Calculated properties

At the DFT (r2SCAN) level, vanadium (V, which isn't a vacancy) on Y's site in YAG (Y3Al5O12) [Ia-3d] shows a m_loc(V), q = -1, PAW-sphere projection of 2.64 μ_B.